First-principles data

hybrid DFT (HSE06) run on Sn3Si4Ge7 [Imm2], neutral Ge-on-Si antisite (Ge(Si)) (site 1 of 4), pure-element reservoirs, 28-atom supercell (remark: doubtful: it includes the strain energy of another functional's geometry) finished: E_f = -0.1 eV
DFT (PBEsol) run on Sc5RuPd4 [P4/mmm], neutral Sc-on-Ru antisite (Sc(Ru)), pure-element reservoirs, 40-atom supercell (remark: doubtful) finished: E_f = 2.3 eV
MACE-MPA-0 (machine-learned potential) run on Sc2Se3 [P-31c], neutral O interstitial, 40-atom cell, Se-rich finished: E_f = -1.7 eV
SCAN run on ordered AlAs0.375Sb0.625 [Pm], neutral As-on-Sb antisite (As(Sb)) (site 1 of 4), pure-element reservoirs, 64-atom supercell (remark: doubtful: it includes the strain energy of another functional's geometry) finished: E_f = -0.7 eV
DFT (PBEsol) run on ordered Hg0.5Zn0.5Se0.5Te0.5 [R3m], neutral vacancy on the Hg sublattice (V(Hg)) (next to 3 Se and 1 Te), pure-element reservoirs, 32-atom supercell finished: E_f = 1.8 eV
DFT (PBEsol) run on Ti3AgCu4 [Pmm2], neutral vacancy on the Ti sublattice (V(Ti)) (next to 8 Cu and 4 Ti), pure-element reservoirs, 32-atom supercell finished: E_f = 1.9 eV
optB88-vdW run on K3Au3As2 [R-3m], neutral vacancy on the K sublattice (V(K)) (14-fold site), pure-element reservoirs, 32-atom supercell (remark: doubtful: it includes the strain energy of another functional's geometry) finished: E_f = 2.1 eV
DFT (PBEsol) run on MgY2ZrO6 [P2_1/c], neutral vacancy on the O sublattice (V(O)) (site 3 of 3), pure-element reservoirs, 40-atom supercell finished: E_f = 6.7 eV
DFT-LDA run on MgCd2Cl6, neutral vacancy on the Cl sublattice (V(Cl)) (next to 3 Cd) in a sheet, pure-element reservoirs, 27-atom supercell (remark: doubtful: it includes the strain energy of another functional's geometry) finished: E_f = 3.7 eV
DFT (PBEsol) run on Zr2CS MAX phase [P63/mmc], neutral Zr vacancy, 32-atom cell, from the pure elements finished: E_f = 5.2 eV
LAK run on KMgBi [P4/nmm], neutral interstitial Ar (Ar(i)), pure-element reservoirs, 24-atom supercell (remark: doubtful: it includes the strain energy of another functional's geometry) finished: E_f = 1.2 eV
DFT (r2SCAN) run on RhAg3Zn4 [P4/mmm], neutral vacancy on the Zn sublattice (V(Zn)) (next to 8 Ag and 6 Zn), pure-element reservoirs, 32-atom supercell finished: E_f = 0.6 eV
DFT (PBEsol) run on HfZr2N [Immm], neutral vacancy on the N sublattice (V(N)), pure-element reservoirs, 36-atom supercell finished: E_f = 4.5 eV
DFT (PBEsol) run on YNi4Ga6 [P-6m2], neutral vacancy on the Ga sublattice (V(Ga)) (12-fold site), pure-element reservoirs, 33-atom supercell finished: E_f = 2.0 eV
DFT (r2SCAN) run on CoNiCu3Al5 [P4mm], neutral vacancy on the Cu sublattice (V(Cu)) (site 1 of 3), pure-element reservoirs, 40-atom supercell finished: E_f = 0.4 eV
DFT-LDA run on SnSi5C4Ge2 [Pm], neutral Si vacancy (site 2 of 5), 24-atom cell, from the pure elements (remark: doubtful: it includes the strain energy of another functional's geometry) finished: E_f = 0.5 eV
DFT (r2SCAN) run on CsMg2Zn2As3 [P-4m2], neutral vacancy on the Mg sublattice (V(Mg)), pure-element reservoirs, 32-atom supercell finished: E_f = 2.8 eV
hybrid DFT (HSE06) run on Sr2Rh4Sn3Sb [P-4m2], neutral Sb-on-Rh antisite (site 2 of 3), 30-atom cell, from the pure elements (remark: doubtful: it includes the strain energy of another functional's geometry) finished: E_f = 1.5 eV
r2SCAN+rVV10 run on LaCoGa6 [P4/mmm], neutral vacancy on the Ga sublattice (V(Ga)) (next to 2 Co and 3 Ga), pure-element reservoirs, 32-atom supercell finished: E_f = 1.7 eV
DFT (r2SCAN) run on Pd8AgZn2 [C2/m], neutral Ag-on-Pd antisite (Ag(Pd)) (site 1 of 4), pure-element reservoirs, 33-atom supercell finished: E_f = 0.1 eV
DFT (r2SCAN) run on TiNbPdZn [P4mm], neutral vacancy on the Zn sublattice (V(Zn)), pure-element reservoirs, 32-atom supercell finished: E_f = 1.9 eV
r2SCAN+D3(BJ) run on Ta2NbW4 [Cm], neutral vacancy on the W sublattice (V(W)) (site 3 of 4), pure-element reservoirs, 28-atom supercell finished: E_f = 4.4 eV
DFT (r2SCAN) run on NiCu7 [P2/m], neutral vacancy on the Cu sublattice (V(Cu)) (site 3 of 5), supercell size: 32 atoms, chemical potential limit: Ni-rich finished: E_f = 1.5 eV
hybrid DFT (HSE06) run on Sc3Si5 [P31m], neutral interstitial H (H(i)), supercell size: 24 atoms, chemical potential limit: Sc-rich (remark: doubtful: it includes the strain energy of another functional's geometry) finished: E_f = 0.2 eV